Li4Sr3Si2N6 in C2/m
functional: r2SCAN
cV(298 K): 0.626 kJ/(kg K)

Sr4OBr6 in P6_3mc, No. 186
functional: r2SCAN+rVV10
cV(298 K): 0.311 kJ/(kg K)

alpha-NaAlO2 in R-3m
functional: r2SCAN
cV(298 K): 0.870 kJ/(kg K)

YInS3 in P21/m
functional: r2SCAN+rVV10
cV(298 K): 0.382 kJ/(kg K)